DFT results

1. Mo4Mn5CrFe2 (space group C2/m, monoclinic): DFT-r2SCAN (remark: doubtful: the cell and its end members may not have kept one structure) energy of mixing from Mo2Cr3Fe and Mo2Mn3Fe in the R-3m structure 49.88 meV/atom